DFT results

* interstitial H in amorphous InGaZnO4 of low density (4.75 g/cm³), 168-atom sample no. 6: DD-PBE0 + transition-state theory with r2SCAN prefactors (remark: a learned potential made the glass; the activation energy is too high, to judge by measurements) log10 D_eff [cm²/s] (T = 100 °C, E_F = CBM, trapping at q = -1) -31.6, log10 D_eff [cm²/s] (T = 200 °C, E_F = CBM, trapping at q = -1) -25.2, log10 D_eff [cm²/s] (T = 300 °C, E_F = CBM, trapping at q = -1) -21.1